Simulation summary

Formula; Symmetry; Theory; Remark; W2Mo–Ta2Mo mixing energy (Fmmm endmembers as reference) [meV/atom]
TaWMo; Cmmm; SevenNet-0 (machine-learned potential); -; -126.3
orthorhombic Ta3WMo2; Amm2, No. 38; DFT-PBE; doubtful: it includes the strain energy of another functional's geometry; -33.75